DFT results

crystal	space group	functional	magnetization M [μB/atom]
tetragonal MnRb<sub>2</sub>CsO<sub>4</sub>	I-4, No. 82	hybrid DFT (HSE06)	0.25
cubic MnSrCs<sub>2</sub>Br<sub>6</sub>	Fm-3m, No. 225	DFT-LDA	0.50